First-principles data

Compound, Space group, Case, Functional, Remark, Result
Au3Pd9La6Si2Sb10, "P2, No. 3", two widely spaced dopants, r2SCAN, -, electronic DOS in a window of about ±0.4 eV centered on the Fermi energy 0.344 states/eV per atom
TiNbMoCu intermetallic, "F-43m, No. 216", -, r2SCAN, -, electronic DOS in a window of about ±0.4 eV centered on the Fermi energy 0.846 states/eV per atom
Mg2HfIn intermetallic, "P4/mmm, No. 123", "Cd-on-In substitution (Cd_In), 1/8 substitution", N12, -, electronic DOS in a window of about ±0.4 eV centered on the Fermi energy 0.461 states/eV per atom
Mg2Fe3P, R-3m, "In substituting for Mg, 25% In", PBEsol, not the ground state, electronic DOS in a window of about ±0.4 eV centered on the Fermi energy 0.715 states/eV per atom; spin polarisation in the vicinity of the Fermi level -40.60 %; total spin magnetic moment of the cell 9.147 μ_B; highest spin moment of any atom 1.633 μ_B
Ni2In-type CoMnGe, -, "Al-on-Ge substitution (Al_Ge), 1/12 substitution", PBEsol, -, electronic DOS in a window of about ±0.4 eV centered on the Fermi energy 0.784 states/eV per atom; spin polarisation in the vicinity of the Fermi level -11.50 %; total spin magnetic moment of the cell 34.78 μ_B; highest spin moment of any atom 2.542 μ_B
Pd9CuBi2 intermetallic, "P4/mmm, No. 123", "In-on-Pd substitution (In_Pd) (site 4 of 4), 1/18 substitution", r2SCAN, -, electronic DOS in a window of about ±0.4 eV centered on the Fermi energy 0.393 states/eV per atom
platinum silver telluride Pt4AgTe8, "I-4m2, No. 119", "Se-on-Te substitution (Se_Te) (4-fold site), 1/16 substitution", PBEsol, -, electronic DOS in a window of about ±0.4 eV centered on the Fermi energy 0.409 states/eV per atom
In5AsSb4, "C2/m, No. 12", "neutral Sb vacancy (V_Sb) (site 2 of 2), simulation box of 30 atoms", HSE06, -, electronic DOS in a window of about ±0.4 eV centered on the Fermi energy 0.431 states/eV per atom
lanthanum iridium oxide LaIrO4, "P21/c, No. 14", "Ru-on-Ir substitution (Ru_Ir), 1/4 substitution", HSE06, "doubtful: the cells may be in different spin or electronic states, so their differences needn't come from the stated change", electronic DOS in a window of about ±0.4 eV centered on the Fermi energy 0.036 states/eV per atom
Y6Sb2As3Te, P-1, "neutral Sb-on-As antisite (site 1 of 2), 36-atom cell", r2SCAN+SOC, -, electronic DOS in a window of about ±0.4 eV centered on the Fermi energy 0.206 states/eV per atom
CoNi3CuAl5 intermetallic, "P4mm, No. 99", "neutral antisite Ni on the Cu sublattice (Ni_Cu), simulation box of 40 atoms", r2SCAN+rVV10, -, electronic DOS in a window of about ±0.4 eV centered on the Fermi energy 0.368 states/eV per atom; spin polarisation in the vicinity of the Fermi level 1.72 %; total spin magnetic moment of the cell 2.78 μ_B; highest spin moment of any atom 0.794 μ_B
Ti4N2AsSb, "P-6m2, No. 187", "Se-on-N substitution (Se_N), 1/8 substitution", mTASK, -, electronic DOS in a window of about ±0.4 eV centered on the Fermi energy 0.446 states/eV per atom
Ni5SnSe2, Fmmm, -, r2SCAN+rVV10, -, electronic DOS in a window of about ±0.4 eV centered on the Fermi energy 0.581 states/eV per atom
Ti2CuAl3 intermetallic, "P63/mmc, No. 194", -, PBEsol, -, electronic DOS in a window of about ±0.4 eV centered on the Fermi energy 0.809 states/eV per atom; spin polarisation in the vicinity of the Fermi level -7.03 %; G_Hill 94.14 GPa; VRH Young's modulus 226.0 GPa; second-order elastic constant C11 254.4 GPa; second-order elastic constant C12 53.13 GPa
titanium indium nitride Ti2In2N, "R-3m, No. 166", -, HSEsol, -, electronic DOS in a window of about ±0.4 eV centered on the Fermi energy 0.409 states/eV per atom
hafnium zirconium titanium nitride HfZrTi2N4, "R-3m, No. 166", "neutral H interstitial (H_i), simulation box of 32 atoms", HSE06, -, electronic DOS in a window of about ±0.4 eV centered on the Fermi energy 0.311 states/eV per atom